formula & functional & F-Si bond length in the transition state (breaking bond) [Å] & imaginary frequency of the transition state (magnitude, rigid slab) [cm-1] & net atomic Bader charges summed over the adsorbate in the transition state [e] & change in forward activation energy on including zero-point energy [eV] \\
\hline
surface dissociation step SiH$_{3}$F* + * → SiH$_{3}$* + F* on Ni/Si-terminated NiSi(111) & rev-vdW-DF2 & 1.85 & 321 & -0.30 & -0.03 \\
the reaction SiF2* → SiF* + F* on Si-terminated NbSi2(10-12) & rev-vdW-DF2 & 1.93 & 100 & -0.73 & -0.03 \\